Calculated properties

Calculations on AgAl3Li2O6 (C2/m) (biaxially strained by -2.4% in the (001) plane, cell otherwise fixed) with PBE+D3(BJ) yield a conduction-band effective mass of 0.48 m_e.